DFT results

hafnium silicide Hf3Si2 in P4/mbm, No. 127, dilute solid solution of germanium by r²SCAN => solution energy of Ge on the Si site -1.10 eV, E_sol(Ge_Si) at the solubility limit 0.02 eV, volume change per Ge atom substituting for Si 2.0 Å³, Eb(Ge_Si–vacancy) 0.23 eV
CuSi in Immm, dilute Ge solute by r²SCAN => solution energy of Ge on the Si site 0.23 eV, E_sol(Ge_Si) at the solubility limit 0.23 eV, volume change per Ge atom substituting for Si 3.0 Å³